Computed values

With one-shot HSE06 on r²SCAN+rVV10 orbitals and geometries, we obtain for a free-standing (100) film of 6 cation layers cut from polar orthorhombic (Pca21) HfO2 (polar axis c, with 1 NH3 taken up on each face per 25 Å² cell) (remark: not checked against measurements; sensitive to the arrangement of H; the k-mesh can miss a band edge) an electron affinity (from the bulk band edge, face with the higher vacuum level) of 1.25 eV and an electron affinity (from the bulk band edge, face with the lower vacuum level) of 0.03 eV.
Calculations on an unsupported (110) nanosheet comprising 6 cationic layers of t-ZrO2 (P42/nmc) (hkl for a 3.6 × 3.6 × 5.2 Å cell, 2×1 in-plane cell, bare, symmetry enforced) with HSE06 on r²SCAN+rVV10 geometries (remark: not checked against measurements; keeps its phase only while its symmetry is held; the k-mesh can miss a band edge) yield an electron affinity (from the bulk band edge, mean of both faces) of 3.55 eV.